Calculated properties

## Sc3In2N5 (space group Immm), Sn substituting for Sc (site 1 of 2), 1 in 9
DFT-PBEsol results
calculated largest gap near EF: 1.197 eV
calculated ε(lowest unoccupied) − ε(highest occupied): 0.000 eV

## rutile-type nickel difluoride, Cr_Ni, 1/8 substitution
BLYP results
remark: not the ground state
calculated largest gap near EF: 0.727 eV
calculated ε(lowest unoccupied) − ε(highest occupied): 0.000 eV
measured: undoped NiF2 (P42/mnm): band gap 9.0 eV